Computed values

Formula, Symmetry, System, Theory, Calculated energy band gap [eV]
Lu2Ge2O7, Fd-3m, on the lattice of Lu2Si2O7, hybrid DFT (HSE06), 6.63
Al4GeAs2Se, I-42m, -, hybrid DFT (HSE06), 1.85
AlB2N3, I-4m2, -, hybrid DFT (HSE06), 4.58
CsAuCdSe2, Cmme, under biaxial strain of -1.5% in the (001) plane, RS-DDH, 2.98
BaSeBr, Immm, -, DFT (r2SCAN), 1.95
aluminium monoxycarbide (Al2CO), R-3m, "(11-20) in-plane biaxial strain of +3%, no out-of-plane cell relaxation", DFT (LDA), 0.34
LaScF6, Fm-3m, in the unit cell of LaGaF6, hybrid DFT (HSE06), 9.49
WVC2, P-6, -, DFT-PBEsol, 0.00
Co4Ge, I4/m, -, DFT (r2SCAN), 0.00
Rh2PdAuNi4Ge4, I4mm, under biaxial strain of +0.8% in the (001) plane, HSEsol, 0.00
Ga2Al4P3Bi3, P-4m2, in the unit cell of Ga2Al4P3Sb3, DFT (r2SCAN), 0.25
ordered Mg0.2Cd0.8Se0.4Te0.6, R3m, at 2 GPa, B3PW91, 1.64